First-principles data

According to r2SCAN, the lead tin telluride Pb$_3$SnTe$_4$ (space group P4/mmm, tetragonal) has a calculated band gap of 0.6 eV.
According to HSE06@PBE, Zn$_6$SeTe$_5$ (space group P3m1, trigonal) has a calculated band gap of 1.5 eV.
According to PBEsol, Ti$_5$Te$_2$Se$_2$ (space group C2/m, monoclinic) ((100) in-plane biaxial strain of -2.4%) has a calculated band gap of 0.0 eV.
At the r2SCAN level, Ta3NbC4 (space group I4/mmm) (-2.25% uniaxial strain along [100]) shows a calculated band gap of 0.0 eV.